Computed values

Formula  Symmetry  System  Method  Magnetic moment [μB/atom]
cubic vanadium cobalt nitride (VCo₃N)  Pm3̄m, #221  +1% biaxial strain in the (001) plane  RPBE  0.98